Computed values

Gd$_{2}$TiN$_{3}$ (Immm, no. 71)
functional: SevenNet-0 (machine-learned potential)
E$_{form}$: -1.51 eV atom⁻¹

SnCdZn$_{2}$O$_{4}$ (Pm, no. 6)
functional: MACE-MPA-0 (machine-learned potential)
E$_{form}$: -1.30 eV atom⁻¹

SnSi4C5 (I-4), at 12 GPa
functional: DFT-PBEsol
relative volume variation: -5.200 %

Mo$_{2}$Se$_{3}$Te (P3m1, no. 156), P3m1-type order, 24% pairs of dissimilar atoms
functional: DFT (LDA)
remark: doubtful: it includes the strain energy of another functional's geometry
relative energy vs. the P3m1 ordering with 6% heteroatomic pairs: 0.005 meV per atom

Ba$_{2}$Al$_{4}$AsP$_{3}$ (P2$_{1}$, no. 4), uniaxially strained by -1% along [100]
functional: DFT-PBE
a-axis length: 7.349 Å
cell parameter along the b axis: 9.895 Å
cell parameter along the c axis: 7.620 Å
density ρ: 3.648 g/cm3
nearest-neighbor distance averaged over all atoms: 2.591 Å
min. As–1NN distance: 2.519 Å

anatase TiO2 (I41/amd), +1% uniaxial strain along [110]
functional: DFT-PBEsol
a-axis length: 3.777 Å
cell parameter along the c axis: 9.506 Å
density ρ: 3.913 g/cm3
nearest-neighbor distance averaged over all atoms: 1.930 Å
min. O–1NN distance: 1.930 Å
maximum first-shell bond length around oxygen: 1.977 Å
experimental value: unstrained TiO2 (anatase, I41/amd): a = 3.8, c = 9.5 Å, density 3.9 g/cm³ (theoretical density)

Pb2ZrTiO6 (I4mm), +0.75% biaxial strain in the (001) plane
functional: DFT-PBEsol
energy difference ΔE with respect to the unstrained lattice: 0.985 meV per atom
⟨σ$_{∥}$⟩ (tension positive): 1.760 GPa

AlS (P6$_{3}$mc, no. 186)
functional: r²SCAN+D3(BJ)-ATM
static dielectric constant κ: 7.1

In$_{3}$As$_{2}$Sb (I$\bar{4}$m2, no. 119)
functional: PET-MAD-S 1.6 (machine-learned potential)
cell volume per atom: 30.5 Å³/atom

CdZn$_{9}$ (Amm2, no. 38)
functional: DFT-r2SCAN
a-axis length: 4.445 Å
cell parameter along the b axis: 2.777 Å
cell parameter along the c axis: 24.24 Å
density ρ: 7.778 g/cm3
nearest-neighbor distance averaged over all atoms: 2.708 Å
min. Zn–1NN distance: 2.693 Å

Sn$_{3}$GeO$_{8}$ (I$\bar{4}$2m, no. 121), (001) biaxial strain, ε = +2.4%
functional: rigid-ion Morse (force field)
energy difference ΔE with respect to the unstrained lattice: 20.24 meV per atom
⟨σ$_{∥}$⟩ (tension positive): 11.61 GPa

Al$_{2}$Se$_{2}$Te (R3m, no. 160)
functional: optB88-vdW
density of states within about 0.2 eV of the Fermi energy: 0.197 states/eV per atom